{"formula": "trigonal ZrSnS4", "sg": "P-3m1, No. 164", "case": "neutral sulfur-site vacancy (next to 3 Zr), 24-atom simulation cell", "xc": "r²SCAN+rVV10", "remark": "doubtful: the moment doesn't fit the electron count, so bands are partly filled on this k-mesh", "calculated widest gap near the Fermi level [eV]": 0.798, "calculated gap between filled and empty levels [eV]": 0.000}
{"formula": "rhombohedral TaV2B6", "sg": "R-3m, No. 166", "xc": "rev-vdW-DF2", "volume [Å³ per atom]": 8.3}
{"formula": "tetragonal BiCuSeO (100)", "sg": "P4/nmm, No. 129", "case": "7.9 Å thick film", "xc": "DFT (PBE)", "surface energy [J/m²]": 0.35}
{"formula": "2H-WSSe", "sg": "P6_3mc, No. 186", "case": "freestanding sheet, layer count 2", "xc": "r²SCAN+rVV10", "remark": "doubtful", "electron affinity [eV]": 4.71}
{"formula": "tetragonal Ba2ZrSnO6", "sg": "P4/mmm, No. 123", "case": "indium substitutional on zirconium, 1 in every 4 substituted", "xc": "r2SCAN meta-GGA", "remark": "doubtful: the moment doesn't fit the electron count, so bands are partly filled on this k-mesh", "net spin moment of the cell [μB]": 0.777, "largest spin moment on one atom [μB]": 0.052}
{"formula": "orthorhombic CoCuGeSi (010)", "sg": "Pmn2_1, No. 31", "case": "11.3 Å thick film", "xc": "DFT-LDA", "remark": "doubtful: it includes the strain energy of another functional's geometry", "surface energy [J/m²]": 1.92}
{"formula": "CsCl-type CsI", "xc": "AM05", "calculated band gap [eV]": 3.88, "experimental value": "band gap = 6.4 eV (B2 (CsCl type), at zero pressure)"}
{"formula": "hexagonal CdS (11-20)", "sg": "P6_3/mmc, No. 194", "case": "11.5 Å thick film", "xc": "r²SCAN+D3(BJ)", "ionization energy [eV]": 6.44, "experimental value": "CdS (phase not stated): ionisation energy = 7.26 eV (photothreshold)"}
{"formula": "VTaC2", "sg": "P4/mmm", "xc": "DFT (PBEsol)", "density of states within about 0.4 eV of the Fermi level [states/eV per atom]": 0.519}
{"formula": "TiN (001)", "case": "10.5 Å thick film", "xc": "DFT (PBEsol)", "mean distance to the nearest neighbour [Å]": 2.062, "distance between the film's outermost nuclei [Å]": 8.546, "shortest distance between two atoms [Å]": 1.995}
{"formula": "tetragonal LiGaO2 (001)", "sg": "I4_1/amd, No. 141", "case": "6.4 Å thick film", "xc": "DFT (PBEsol)", "surface energy [J/m²]": 1.16}
{"formula": "BaPbO3", "sg": "Imma", "case": "neutral Li interstitial, 30-atom cell, from the pure elements", "xc": "SevenNet-l3i5 (machine-learned potential)", "formation energy [eV]": -1.52}
{"formula": "cubic ordered Ba0.5Sr0.5", "sg": "Pm-3m, No. 221", "xc": "WC", "remark": "doubtful: it includes the strain energy of another functional's geometry", "energy of mixing from Sr and Ba in the Im-3m structure [meV/atom]": 4.082}
{"formula": "PbSb2Te4", "case": "freestanding sheet", "xc": "LAK", "hole mass (harmonic mean over directions) [m_e]": 0.267}
{"formula": "Ni (111)", "case": "9.9 Å thick film", "xc": "DFT (PBEsol)", "remark": "doubtful: it includes the strain energy of another functional's geometry", "surface energy [J/m²]": 2.30, "experimental value": "Ni (Fm-3m): mean surface energy = 2.385 J/m² (high temperature, printed temperature unit doubtful)"}
{"formula": "ThPt2", "sg": "Fd-3m", "case": "La substituting for Th, 1 in 8", "xc": "r2SCAN meta-GGA", "lattice constant a [Å]": 7.801, "mean distance from the doped site to its 16 nearest neighbours [Å]": 3.274, "change in volume per atom [%]": 0.028}